First-principles data

crystal & space group & case & method & remark & result \\
\hline
beta-Ga2O3 & No. 12 & Ge(Ga)–C(O) center, charge +1, on the O site with 3 Ga at 1.84 to 1.94 Å and the Ga site with 4 O at 1.84 to 1.87 Å, atom: Ge with 3 O at 1.79 to 1.82 Å and 1 C at 1.91 Å, part of the defect & r²SCAN & - & QTAIM atomic charge of Ge in the ground state 2.15 e \\
beta-Si3N4 & No. 176 & O(N)–Ge(Si) center, charge -1, on the N site with 3 Si at 1.73 Å, atom: Ge with 3 N at 1.95 to 2.01 Å, part of the defect & r²SCAN & - & QTAIM atomic charge of Ge in the ground state 1.11 e \\
diamond-cubic Ge & - & H(i)–Sn(Ge) center, expt. lattice, Q = -1 & r²SCAN & - & Bader atomic charge at a single Ge site (distance to defect centre: 0.6 Å) 0.23 e; mean Bader charge on 3 Ge atoms at 2.5 Å from the defect centre -0.01 e; mean Bader charge on 3 Ge atoms at 4.0 Å from the defect centre 0.04 e; mean Bader charge on 3 Ge atoms at 4.1 Å from the defect centre -0.11 e; mean Bader charge on 3 Ge atoms at 4.6 Å from the defect centre 0.02 e; Bader atomic charge at a single Ge site (distance to defect centre: 4.8 Å) 0.00 e \\
alpha-quartz GeO2 & - & H(i) center, charge +1, atom: Ge with 4 O at 1.72 to 1.90 Å, 2.4 Å from the defect & r²SCAN & - & QTAIM atomic charge of Ge in the ground state 2.50 e; Δq_Bader(Ge) relative to the pristine bulk -0.02 e \\
gaseous germanium tetrachloride (GeCl4) & - & Ge atom (bonded to 4 Cl), molecule in isolation & r2SCAN on r2SCAN+rVV10 geometries & - & Q_Bader of Ge (ground state) 1.93 e; Q_Bader of Ge (final state, incl. core-hole charge) 1.96 e \\
additional germanium atom in the amorphous SiO2 matrix & - & in the +1 charge state, mean over the most stable site of each cell & r²SCAN & a learned potential made the glass & atoms-in-molecules (AIM) charge on Ge 0.79 e; M_tot 1 μ_B \\
orthorhombic TiSi2 & No. 70 & Ge diffusing by the vacancy mechanism, occupying the Si lattice site, associated with a missing Si atom, lattice constants in the order c > b > a & r²SCAN & - & q_Bader(Ge) at the transition state -0.65 e; m_Ge at the TS 0.0 μ_B; relaxation volume ΔV_rel at the transition state 5.7 Å3; closest Ge-Si contact in the saddle-point configuration 2.56 Å; closest Ge-Ti contact in the saddle-point configuration 2.56 Å \\
α-Al2O3 & No. 167 & V(O)–Ge(Al) center, charge +1, atom: Ge with 5 O at 1.91 to 2.43 Å, part of the defect & r²SCAN & - & QTAIM atomic charge of Ge in the ground state 1.25 e \\
SiC & F-43m & Ge on C's site at the extrinsic stacking fault on (111), charge 0 & r²SCAN & - & Q_Bader(Ge), site nearest the fault plane -2.20 e; shortest interatomic distance from Ge at the site adjacent to the fault plane (closest site) 2.166 Å; Bader charge on Ge in the bulk-like region far from the fault -2.19 e; nearest-neighbor distance of Ge far from the fault 2.163 Å; relaxation volume far from the fault 16.7 Å3 \\
hexagonal GaN & - & V(N)–Ge(Ga) center, charge 0, atom: Ge with 3 N at 1.98 Å, part of the defect & r²SCAN & the vacancy's electrons may be shared out unevenly & QTAIM atomic charge of Ge in the ground state 1.01 e \\
hexagonal Re & No. 194 & Ge replacing Re at the I2 fault, (0001) plane, & r²SCAN & - & Q_Bader(Ge), site nearest the fault plane -0.08 e; shortest interatomic distance from Ge at the site adjacent to the fault plane (closest site) 2.783 Å; Bader charge on Ge in the bulk-like region far from the fault -0.15 e; nearest-neighbor distance of Ge far from the fault 2.759 Å; relaxation volume far from the fault -0.1 Å3 \\
Si0.5Ge0.5(100)(2×1) surface with one hydrogen atom bonded to each end of every dimer & - & surface Ge atom (bonded to H and 2 Ge, and to Al of the adsorbate; 0.2 Å above the adsorbate-free surface's top heavy atom) beside reacted AlEt3 (split into C4H10Al (on Ge) and C2H5 (on Si)), surface coverage 0.82 nm⁻² & r2SCAN on r2SCAN+rVV10 geometries & one random arrangement of the alloy; other products may be lower & Q_Bader of Ge (ground state) -0.23 e; Q_Bader of Ge (final state, incl. core-hole charge) -0.35 e \\
bare Cu(111) & - & Ge atom (in Ge2H5; bonded to 2 H and Ge, and to 3 Cu of the surface) of reacted Ge2H6 (split into Ge2H5 (on Cu) and H (on Cu)), coverage 1.14 per nm² & r2SCAN on r2SCAN+rVV10 geometries & other products may be lower & Q_Bader of Ge (ground state) 0.47 e; Q_Bader of Ge (final state, incl. core-hole charge) 0.29 e; screening electrons gained by the adsorbate with the core hole (Bader count, which overstates charge transfer) 0.83 \\
monoclinic ZrO2 & P21/c & Ge on Zr's site next to interstitial O, charge -2, on the O site with 3 Zr at 2.05 to 2.16 Å, atom: Ge with 4 O at 1.80 to 1.84 Å, part of the defect & r²SCAN & - & QTAIM atomic charge of Ge in the ground state 2.45 e \\
α-quartz SiO2 & - & Sn(Si)–Ge(Si) center, charge 0, atom: Ge with 4 O at 1.73 to 1.74 Å, part of the defect & r²SCAN & - & QTAIM atomic charge of Ge in the ground state 2.55 e \\
additional germanium atom in the amorphous Si3N4 matrix & - & in the 0 charge state, mean over the most stable site of each cell & r²SCAN & a learned potential made the glass; the guest binds to a flaw of the glass in some cells & atoms-in-molecules (AIM) charge on Ge 0.63 e; M_tot 0 μ_B \\